DFT results

crystal	space group	method	ΔE_f [eV atom⁻¹]	experimental value
copper(II) chromate	Cmcm	r2SCANh	-1.35	-
KIn4Cl5	Immm	r2SCAN+rVV10	-1.19	-
Mn₆Pd₆Ge₅ (manganese palladium germanide)	P6̄2m	r2SCAN	-0.40	-
Li₂MnIn intermetallic	F4̄3m	r2SCAN	-0.20	-
NaYSe₂ (sodium yttrium selenide)	P2/m	r2SCAN	-1.96	-
KHg₂TaF₆ (potassium mercury tantalum fluoride)	Fm3̄m	r2SCAN	-2.73	-
V₃RuOs₂Be₂ intermetallic	C2	r2SCAN	-0.35	-
Tl2O	R-3m	r2SCAN	-0.67	formation enthalpy -178.7 kJ/mol (298 K)
BaSrSm₂Se₄S	Cmc2₁	PBE	-2.01	-
BaGe₂Se₂S₃	C2	r2SCANh	-0.95	-
Rb3HgF5	C2/c	r2SCAN+rVV10	-2.49	-
Tc4AlSi3	I4/mmm	r2SCAN	-0.40	-
CsMn₄As₃ (cesium manganese arsenide)	P4/mmm	r2SCAN+rVV10	-0.58	-
Tm₂CO	I4₁/amd	r2SCAN	-2.08	-
Al₇CrO₁₀(OH)₄	P1	r2SCAN+U	-2.76	-
LiTiBO₄	I4̄	r2SCAN	-2.81	-
Cs₂SiAs₂	Ibam	r2SCAN+rVV10	-0.63	-
Fr₃AlCl₆ (francium aluminum chloride)	P2₁/c	r2SCAN+rVV10	-2.13	-
Mn₃Pt₅Zn₂ intermetallic	P4/m	r2SCAN	-0.70	-
CrSO₄·H₂O	C2/c	PBE	-1.25	-
La₂NiScO₆ (lanthanum nickel scandium oxide)	C2/m	r2SCAN+U	-3.16	-
LiAgCr₂O₄ (lithium silver chromium oxide)	P3̄m1	r2SCAN	-2.04	-
K2Ti2Sb2O	I4/mmm	r2SCAN	-1.23	-
Ra2BaPoO6	Fm-3m	HSE06	-1.97	-